First-principles data

formula  space group  system  functional  remark  result
diffusion of the Co self-interstitial in bulk CoAl  -  -  r2SCAN meta-GGA  this method missed its lab check; the host has moments that may be an artifact; not relaxed in its magnetic state  activation energy for migration 0.58 eV
LuAl$_2$  Fd$\bar{3}$m, #227  Al_Lu-V_Lu pair  r2SCAN meta-GGA  this method missed its lab check on diffusion in compounds  migration energy barrier 1.42 eV; Q (formation plus migration), stoichiometric crystal at 300 °C 5.13 eV
Al2Ca  Fd-3m  interstitial Ca  r2SCAN meta-GGA  this method missed its lab check on diffusion in compounds; its lowest form is Ca on Al's site plus Al interstitial; a lower path may exist  migration energy barrier 0.87 eV; Q (formation plus migration), stoichiometric crystal at 300 °C 5.23 eV; migration barrier E$_m$ (reference: lowest metastable intermediate on the minimum-energy path) 0.05 eV
diffusion of the interstitial N in bulk CsCl-type IrAl  -  -  DFT (PBEsol)  not checked against measurements  activation energy for migration 0.49 eV
TiB$_2$ (titanium diboride)  P6/mmm, #191  Co diffusion via vacancies, occupying the Ti lattice site, associated with a missing Ti atom  RPBE on r2SCAN geometries  not checked against measurements; activation energies built on it missed their lab check  E$_m$ in the (001) plane 4.82 eV; upper bound on the barrier to 3D long-range migration, E$_m$ 8.29 eV; energy of the highest solute–vacancy exchange transition state above the lowest-energy solute–vacancy pair 2.26 eV
Al adatom on Al$_3$Nb(103) (D022 structure, Al-terminated)  -  most stable termination, unreconstructed  RPBE  the same calculation in r2SCAN missed its lab check on pure metals' adatoms; uses lower magnetic states in which it wasn't relaxed; this ideal face wouldn't be stable in equilibrium  barrier height for migration along the [010] direction 0.85 eV; migration energy barrier transverse to [010] 0.86 eV
TaC (tantalum carbide)  Fm$\bar{3}$m, #225  Co diffusion via vacancies, occupying the Ta lattice site, associated with a missing Ta atom  r2SCAN meta-GGA  not checked against measurements; activation energies built on it missed their lab check  activation energy for migration in three dimensions 4.18 eV; energy of the highest solute–vacancy exchange transition state above the lowest-energy solute–vacancy pair 1.30 eV
Al vacancy on Al/Cu-terminated D513 Cu2Al3(10-10)  -  most stable termination, unreconstructed  RPBE  the same calculation in r2SCAN missed its lab check on pure metals' adatoms; its lowest form is Cu vacancy plus Cu on Al's site; a lower form of the defect may exist; this ideal face wouldn't be stable in equilibrium  barrier height for migration along the [010] direction 1.03 eV; activation energy Q for [010] diffusion, formation plus migration, at exact stoichiometry and 300 °C 1.35 eV; ΔE$_{mig}$ (∥ [010], relative to lowest metastable state on path) 0.56 eV; migration energy barrier transverse to [010] 1.72 eV; E$_a$ of diffusion ⊥ [010], formation energy included, stoichiometric crystal at 300 °C 2.03 eV; ΔE$_{mig}$ (⊥ [010], relative to lowest metastable state on path) 1.24 eV
baddeleyite (zirconia)  -  He interstitial migration, path: the lowest for long-range travel within one plane, charge 0  r2SCAN meta-GGA  not checked against measurements  migration energy barrier 1.62 eV; migration volume ΔV$_m$ = ∂E$_m$/∂P 4.8 Å3; rate of change of the diffusion barrier with equibiaxial tensile strain in the (001) plane -84 meV/%; strain coefficient of the migration energy under uniaxial tension along [100] -47 meV/%
diffusion of the O self-interstitial in bulk rock-salt MgO  -  charge state q = -2  DFT (PBEsol)  not checked against measurements; no finite-size charge correction  activation energy for migration 0.32 eV
LuSi (lutetium monosilicide)  Cmcm, #63  interstitial Lu  r2SCAN meta-GGA  this method missed its lab check on diffusion in compounds; its lowest form is Lu on Si's site plus Si interstitial  migration energy along the c axis 1.29 eV; c-axis diffusion activation energy Q, E$_f$ + E$_m$, stoichiometric composition at 300 °C 7.96 eV; activation energy for c-axis migration, measured from the lowest-lying metastable configuration on the path 1.18 eV
Mo  Im-3m  Al migration by the vacancy mechanism, path: the lowest for long-range travel, on Mo's site, paired with a vacancy of Mo  RPBE  -  migration energy barrier 1.37 eV
quartz (silica)  P3$_2$21, #154  H interstitial migration, path: the lowest for long-range travel along one line, charge +1  HSE06 hybrid DFT  not checked against measurements  migration energy barrier 0.43 eV; migration volume ΔV$_m$ = ∂E$_m$/∂P -2.2 Å3; rate of change of the diffusion barrier with equibiaxial tensile strain in the (001) plane 11 meV/%; smallest signed change in migration barrier per unit tensile strain over all orientations, uniaxial stress along [100] -35 meV/%; max. dE_m/dε over orientations (uniaxial stress ∥ [100], tensile ε > 0) 27 meV/%
MoP (molybdenum phosphide)  P$\bar{6}$m2, #187  Co diffusion via vacancies, occupying the Mo lattice site, associated with a missing Mo atom  RPBE on r2SCAN geometries  not checked against measurements; activation energies built on it missed their lab check  E$_m$ in the (001) plane 3.61 eV; upper bound on the barrier to 3D long-range migration, E$_m$ 4.46 eV; energy of the highest solute–vacancy exchange transition state above the lowest-energy solute–vacancy pair 1.19 eV
NiSi (nickel monosilicide)  Pnma, #62  Mn interstitial migration, cell setting with b < a < c  r2SCAN meta-GGA  not checked against measurements  energy barrier for migration parallel to [010] 2.45 eV; E$_m$ in the (100) plane 2.47 eV; upper bound on the barrier to 3D long-range migration, E$_m$ 2.58 eV; formation energy of the highest transition state for Mn migration, referenced to bulk Mn 3.79 eV; relative energy of the true interstitial configuration, referenced to the most stable configuration with the atom on a host site 1.27 eV; interstitial migration energy E$_m$ along a path that never takes a substitutional site 1.21 eV
WC (tungsten carbide)  P$\bar{6}$m2, #187  Mo diffusion via vacancies, occupying the W lattice site, associated with a missing W atom  PBEsol on r2SCAN geometries  not checked against measurements; activation energies built on it missed their lab check  E$_m$ in the (001) plane 4.05 eV; upper bound on the barrier to 3D long-range migration, E$_m$ 4.05 eV; energy of the highest solute–vacancy exchange transition state above the lowest-energy solute–vacancy pair 3.79 eV